First-principles data

compound, symmetry, case, theory, remark, result
BaBe2O4Zn, P-62c, -, DFT (r2SCAN), -, volume per atom 12 Å³ per atom
TiTa2Co2CuInSn2, Imm2, "(121) surface, no spin", DFT (r2SCAN), may be polar, specific surface energy 2.2 J/m^2
Ca2ZnTiO5, Pnma, -, r²SCAN+rVV10, -, EST (electron) 0.07 eV; electron polaron level below the CBM 0.69 eV
TaNi5BiSe, Cmmm, "(010) surface, no spin", r²SCAN+rVV10, -, vacuum work function 4.0 eV
CsPdSe, C2/m, -, DFT (r2SCAN), -, net magnetization 0.0 Bohr magnetons per atom
GaLu4Te3, P2/c, -, DFT (r2SCAN), -, shear modulus μ 38 GPa; modulus of elasticity 95 GPa
Ba3Ga2O12Sb2Sr, P63mc, -, DFT (r2SCAN), -, net magnetization 0.0 Bohr magnetons per atom
CsLaTe2, Cmcm, -, r²SCAN+rVV10, -, decomposition energy ΔEd (compound minus competing phases) 35 meV/atom
Ga4N16Sb3TaZn8(100) slab, P-4, -, DFT (r2SCAN), may be polar, specific surface energy 1.9 J/m^2
Cu3AsS4, Pmn21, -, hybrid DFT (HSE06), -, net magnetization 0.0 Bohr magnetons per atom
Ga2Se5, C2, -, hybrid DFT (HSE06), -, calculated minimum direct band gap 2.43 eV; calculated Eg^SOC 2.09 eV
CsIr4Ga2Si2, P4/mmm, -, DFT (r2SCAN), -, calculated band gap 0.0 eV